First-principles data

Compound  Symmetry  Theory  Theoretical bandgap energy [eV]
Ag4TeSe2  P1  HSE06  0.77
Ag6GeO4(SeO4)  No. 141  HSE06  0.72
Sr2Sc2O5  Pbam  HSE06  4.34
BiCu3S4  No. 121  HSE06  0.00